Calculated properties

Task: estimate the sX-LDA result for triclinic ZnCd3Hg2S4Se2 (No. 1) (remark: doubtful: it includes the strain energy of another functional's geometry).
Answer: energy of mixing ΔE_mix (reference states: Cd3Hg3S4Se2 and Zn3Cd3S4Se2, both in space group P1) -4.920 meV/atom

Q: What does SevenNet-l3i5 (machine-learned potential) give for hexagonal Cd2Cu3Ga (No. 194)?
A: The isotropic shear modulus μ (Hill approximation) is 22.22 GPa, the isotropic Young's modulus in the Voigt–Reuss–Hill (VRH) scheme is 62.32 GPa, the elastic stiffness constant C11 is 134.9 GPa, the elastic stiffness constant C12 is 89.42 GPa, the elastic stiffness constant C13 is 88.79 GPa and the elastic stiffness constant C33 is 154.0 GPa.

Task: estimate the r2SCAN+D3(BJ)-ATM result for a (11-20)-oriented surface of hexagonal RbCaCO3F (No. 187) (film thickness 7.7 Å).
Answer: computed energy band gap 4.50 eV

Q: What does optB88-vdW give for Ge substituting for As in LaAsO4 (I41/a) (1 in 4)?
A: The computed maximum bandgap in the neighbourhood of the Fermi energy is 4.165 eV and the computed energy gap between occupied and unoccupied states is 0.000 eV.

Task: estimate the HSE06 result for triclinic Ca3Zr3Te3S2O16 (No. 1) (middle impurity pair).
Answer: a 7.411 angstrom, b lattice parameter 7.257 angstrom, unit-cell edge length c 8.132 angstrom and shortest S–S distance 3.422 angstrom

Q: What does PBEsol give for Co substituting for Pt (next to 6 Pt and 6 Rh) in Rh2Pt7 (P-31m) (1 in 21)?
A: The spin polarisation in the vicinity of the Fermi level is -4.14 % and the maximum local spin moment is 2.131 μB.

Task: estimate the r2SCAN result for Cd_Zn (site 1 of 2) in monoclinic zinc diarsenide (1 in every 16 substituted).
Answer: a 9.308 angstrom, b lattice parameter 7.725 angstrom, unit-cell edge length c 8.038 angstrom, average of the 4 shortest interatomic distances from the doping site 2.580 angstrom and relative variation of the volume per atom 1.131 %

Q: What does r2SCAN give for a (100)-oriented surface of monoclinic Sr2Pt2In (No. 15) (film thickness 5.0 Å)?
A: The computed energy band gap is 0.00 eV.

Q: What does PBEsol give for monoclinic Ga5Al3Sb8 (No. 8)?
A: The B_0 is 53 GPa.

Task: estimate the PBEsol result for Co7Pt3 (C2/m).
Answer: B_0 244 GPa

Q: What does r2SCAN give for Sn substituting for Bi (site 1 of 2) in rhombohedral BaBiO3 (R-3) (1 in 6)?
A: The computed maximum bandgap in the neighbourhood of the Fermi energy is 0.685 eV and the computed energy gap between occupied and unoccupied states is 0.000 eV.

Q: What does r2SCAN give for rhombohedral Pb2STe (No. 160)?
A: The atomic volume is 32.3 Å³/atom.